First-principles data

| Formula | Symmetry | System | Theory | Remark | Result |
|---|---|---|---|---|---|
| 2H-WSe2:Sb (P63/mmc, [Sb] = 6.7×10²⁰ cm⁻³, 2.08% of Se sites) | - | non-SOC calculation, bulk layered phase, ordered array of charge-neutral dopants, undoped lattice constants from r2SCAN+rVV10 | HSE06 on r2SCAN+rVV10 geometries | not checked against measurements | number of free holes contributed by each dopant atom 1; calculated host bandgap before doping 1.497 eV |
| H-decorated O vacancy close to the interface of SiO2 on Si(001) | - | at a depth of 5.3 Å in amorphous SiO2 from interface 1 | TASK | one site in one model; shallow levels aren't counted | stable charge state at the Si VBM 1 e; stable charge state with the Fermi level at the conduction band minimum of Si 0.00 e |
| the aqueous cleavage of the Si-N bond of Si(NH2)(OH)2-NHSiH3 (a cluster model of silicon nitride) by HF with HCl | - | 3 further explicit waters, etchant at 1 mol/L, its parts already together, associative path | PBE0-D3(BJ)/SMD//B3LYP-D4 | this method missed its lab check | ΔGRC relative to isolated reactants (T = 25 °C) -34.7 kJ/mol; relative Gibbs energy of TS1 (Si-F bond forming and H transfer, 25 °C, separated reactants taken as zero) -13.6 kJ/mol; Gibbs free energy of the first intermediate (adduct) relative to the separated reactants at 25 °C -45.6 kJ/mol; free energy of intermediate 2 (an adduct) with respect to the isolated reactants at 25 °C -76.4 kJ/mol; ΔG of the product complex vs. separated reactants (25 °C) -102.5 kJ/mol |
| rutile SnO2 | P42/mnm | Sb-Zn pair (Sb_Sn–Zn_Sn), charge +1, spin 1, about C1 symmetry, nucleus: Zn with 5 O at 1.95 to 2.22 Å, part of the defect, 2.29 Å from the atom with the most spin | DD-PBE0 on HSE06 geometries | the isotropic part lacks core polarization | ⁶⁷Zn Fermi contact parameter a -6.06 MHz; ⁶⁷Zn dipolar hyperfine coupling T (A∥ = a_iso + 2T) 0.33 MHz |
| upward diffusion of subsurface nitrogen at the Al/Ru-terminated (110) facet of RuAl | - | 1.3 N atoms/nm², from the lowest-energy site at a depth of 2.15–4.3 Å to the lowest-energy site within 2.15 Å below the surface | rev-vdW-DF2 | not checked against measurements | zero-point-exclusive overall barrier height 1.36 eV; ZPE correction to Ea -0.04 eV; pre-exponential factor at 300 °C 1.1e+13 s⁻¹ |
| amorphous In-Ga-Zn oxide (In:Ga:Zn = 1:4:1) | - | O atom (bonded to 2 Ga and 1 Zn; 2.59 Å from the defect) at an O vacancy (charge 0; the missing O was bonded to 3 Ga and 1 Zn; nearest metals Ga at 1.4 Å, Ga at 1.8 Å, Ga at 2.4 Å, Zn at 2.5 Å and Ga at 3.7 Å) | LAK on r2SCAN geometries | such values missed their lab check; a learned potential made the glass | oxygen-17 quadrupolar coupling C_Q 5.64 MHz |
| W | Im-3m | randomly placed Cl atoms on W sites, 12.0 per 100 lattice sites | PBEsol | the lattice partly rebuilt itself on relaxing | DOS at EF 0.50 states/(eV atom) |
| platinum at the coincidence interface joining Ru(0001) to bcc Ta(110) | - | 1 solute per 0.76 nm², 6:5 surface unit cell match, twist angle 19.5°, Ta strain 0.2% and -1.8% | r2SCAN | not checked against measurements; an idealized interface, with no sites tried inside the Ta; the conductor would break within itself first | free-surface segregation energy of a substitutional solute in ruthenium, segregated to the Ru fracture surface (negative if bound) -0.71 eV |